crystal & theory & remark & 0 K thermochemical threshold energy [eV] \\
\hline
dipolar dissociation (DD) channel e⁻ + GaCl$_2$(NH$_2$) → Cl⁻ + [GaCl(NH$_2$)]⁺ + e⁻ (gas phase) & r2SCAN-D4//ωB97X-D3(BJ) & not checked against measurements & 8.30 \\